Within GGA-PBEsol, Pd4Te (100) (space group Fdd2) (film 9.6 angstroms in thickness) is found to have a specific surface energy of 1.1 J m-2.
Within HSE06 hybrid DFT, MgNiP (100) (space group P4/nmm) (film 9.4 angstroms in thickness) (remark: doubtful: it includes the strain energy of another functional's geometry) is found to have a specific surface energy of 1.2 J m-2.
Within r2SCAN+rVV10, Br2Ca3O4Si (110) (space group P-1) (film 8.8 angstroms in thickness) (remark: doubtful: it includes the strain energy of another functional's geometry) is found to have a specific surface energy of 0.9 J m-2.
Within rev-vdW-DF2, AgPd5Sc4 (110) (space group P4/mmm) (film 9.3 angstroms in thickness) (remark: doubtful: it includes the strain energy of another functional's geometry) is found to have a specific surface energy of 1.4 J m-2.
CdHg2S4Zn (11-20) (space group P3m1) (film 10.1 angstroms in thickness) was studied in r2SCAN meta-GGA, where its specific surface energy equals 0.3 J m-2.
CrIr5V4 (110) (space group P4/mmm) (film 7.6 angstroms in thickness) was studied in PET-OMat-S (machine-learned potential), where its specific surface energy equals 2.8 J m-2.
Within BLYP, CHfNTi (110) (space group P4/mmm) (film 4.4 angstroms in thickness) (remark: doubtful: it includes the strain energy of another functional's geometry) is found to have a specific surface energy of 1.2 J m-2.
Within PET-MAD-S 1.6 (machine-learned potential), FrLuS2 (11-20) (space group P63/mmc) (film 9.9 angstroms in thickness) is found to have a specific surface energy of 0.5 J m-2.